First-principles data

* disordered RuO2 layer on Ru(0001), with 3.8 OH per nm² (a model of ruthenium's native oxide), reaction O-H* + SiMe3(NMe2) → O-SiMe3* + HNMe2 (SiMe3(NMe2) = (dimethylamino)trimethylsilane), 1.57 nm² cell: optB88-vdW//r2SCAN+rVV10 (remark: not checked against measurements; its electronic state is in doubt; one patch of a glass that a learned potential made; other bonds change too) adsorbed-product state energy with respect to the isolated reactants -2.38 eV, reaction energy between isolated reactants and isolated products -0.87 eV, gaseous product desorption energy 1.51 eV
* amorphous In-Ga-Zn oxide (In:Ga:Zn = 1:2:1), O atom (bonded to 1 In, 1 Ga and 2 Zn; 3.45 Å from the defect) at interstitial H (charge -1; as H on metal; nearest metals Ga at 1.7 Å, Zn at 1.7 Å, Ga at 2.5 Å, Zn at 2.7 Å and Ga at 3.0 Å): r²SCAN (remark: such values missed their lab check; a learned potential made the glass; usually not the lowest form at this charge; includes a lasting rearrangement of the glass) ¹⁷O NMR quadrupolar coupling parameter C_Q -4.06 MHz, EFG tensor asymmetry 0.23
* amine-functionalized monoclinic HfO$_2$(001) bearing 3.8 bridging NH$_2$ and 3.8 bridging OH groups per square nanometer, surface O atom (bonded to H and 2 Hf; donating an H bond to Br; 0.4 Å below the adsorbate-free surface's top heavy atom) beside reacted HBr (split into Br (on Hf) and H (on O)), coverage = 0.95/nm2: PBEsol ΔSCF on r2SCAN+rVV10 geometries (remark: its lab check passed, but had no case like this; the surface is metastable, as it has a lower form; other products may be lower) BE(O 1s) relative to E$_{vac}$ of the surface prior to adsorption (single-line experimental calibration) 536.12 eV, ΔBE(O 1s) vs. the substrate peak 1.31 eV
* bare Cu(111) vs. a-SiO$_2$ (4.1 OH/nm²), initial uptake of (cyclopentadienyl)tris(dimethylamido)hafnium after the inhibitor 3-hexyne (100 Pa; a layer with a one-molecule gap in each cell wherever it stays), precursor partial pressure 10 Pa: transition-state theory on optB88-vdW//r2SCAN+rVV10 (no better than guessing on published processes) (remark: r2SCAN+rVV10 missed its lab check on sticking probabilities; first steps on ideal surfaces, not a film's selectivity; one patch of a glass that a learned potential made; the slab has a lower form; this approach missed its lab check on selectivity; uptake on Cu(111) is rough) log10 uptake rate on Cu(111) minus log10 uptake rate on SiO$_2$ at 150 °C -0.1, log10 uptake rate on Cu(111) minus log10 uptake rate on SiO$_2$ at 250 °C -0.8, log10 uptake rate on Cu(111) minus log10 uptake rate on SiO$_2$ at 350 °C -1.6